Relaxed structures from a DFT study of the aqueous oxidation of the Ge-H bond of Ge(SiH3)3-H (a cluster model of SiGe) by H2O2 with HF; 3 further explicit waters, its parts already together, one-step oxidation

They can include metastable forms and fragments. Learned potentials proposed many of the starting structures.

The reactants' complex (1 F, 1 Ge, 19 H, 5 O and 3 Si atoms, singlet), relaxed in B3LYP-D4 in a continuum of water:
29
pbc="F F F"
Si 2.454 1.939 1.375
Ge 1.252 0.603 -0.202
Si 2.297 -1.536 -0.423
Si 1.164 1.674 -2.338
H -0.187 0.426 0.322
O -2.461 1.621 -1.153
O -3.066 0.405 -0.681
F -0.835 -2.968 0.418
O -0.749 -1.581 2.378
O -2.633 0.268 2.052
O -1.616 -1.533 -1.767
H 2.473 1.281 2.708
H 3.858 2.124 0.922
H 1.826 3.278 1.52
H 1.636 -2.351 -1.473
H 3.717 -1.333 -0.816
H 2.272 -2.282 0.862
H 0.498 3 -2.246
H 0.411 0.831 -3.305
H 2.541 1.873 -2.86
H -1.785 1.806 -0.474
H -2.841 0.31 1.089
H -2.508 -0.313 -1.112
H -1.273 -2.059 -1.012
H -0.782 -2.368 1.258
H -1.456 -0.876 2.281
H -3.472 0.044 2.486
H -0.827 -1.183 -2.21
H 0.095 -1.101 2.402

The products' complex (1 F, 1 Ge, 19 H, 5 O and 3 Si atoms, singlet), relaxed in B3LYP-D4 in a continuum of water:
29
pbc="F F F"
Si 0.809 3.071 0.295
Ge -0.89 1.394 0.504
Si -1.515 0.912 2.772
Si -2.749 1.681 -0.989
H -0.525 -0.938 -0.057
O -1.31 -2.469 -0.082
O 0.019 -0.107 -0.091
F 0.8 -3.979 -0.931
O 2.52 -2.351 -1.175
O 2.307 -0.918 1.112
O 1.34 -0.263 -2.439
H 1.187 3.233 -1.132
H 0.306 4.366 0.819
H 2.005 2.657 1.072
H -2.364 -0.307 2.805
H -2.275 2.052 3.345
H -0.296 0.675 3.588
H -2.252 1.787 -2.385
H -3.493 2.918 -0.637
H -3.664 0.515 -0.887
H -1.552 -2.744 0.816
H 2.58 -1.885 -0.297
H 1.466 -0.533 0.751
H 0.779 -0.126 -1.632
H -0.592 -3.083 -0.353
H 1.576 -3.263 -1.044
H 2.92 -0.171 1.177
H 0.717 -0.475 -3.151
H 2.148 -1.649 -1.775
